Calculated properties

Task: estimate the rev-vdW-DF2 result for BiKS2 (R-3m).
Answer: magnetic moment per atom 0.00 μB per atom

Q: What does HSE06 give for MoTaO4 (P-1)?
A: The E_form is -2.38 eV/atom.

Task: estimate the HSE06 result for Li2NiTeO6 (Pnn2).
Answer: calculated smallest direct gap 2.96 eV and calculated band gap including spin-orbit coupling 2.73 eV

Task: estimate the r²SCAN+rVV10 result for BaPb2TeSe2 (P-3m1).
Answer: magnetic moment per atom 0.00 μB per atom